DFT results

HSE06 predicts that TaPd2 (Immm, orthorhombic) has a lowest zone-center optical phonon frequency (negative if imaginary) of 122.6 cm⁻¹. HSE06 predicts that Sc2Hf2O7 (C2/m) has a lowest zone-center optical phonon frequency (negative if imaginary) of 47.10 cm⁻¹. PBEsol predicts that Zr3C2As (P63/mmc, hexagonal) has a lowest zone-center optical phonon frequency (negative if imaginary) of 78.81 cm⁻¹, a phonon-limited basal-plane resistivity at 300 K of 33.39 μΩ·cm, a c-axis resistivity due to electron-phonon scattering at 300 K of 63.49 μΩ·cm, an electron-phonon coupling parameter of 0.598 and an electron mean free path at 300 K of 4.388 nm. PET-OMAD-S (machine-learned potential) predicts that SnSi2Ge3 (Imm2, orthorhombic) has a lowest zone-center optical phonon frequency (negative if imaginary) of 60.71 cm⁻¹, an average lattice thermal conductivity at 300 K of 20.20 W/(m·K) and a mean phonon thermal conductivity κph at 300 K, excluding phonon-isotope scattering of 22.65 W/(m·K).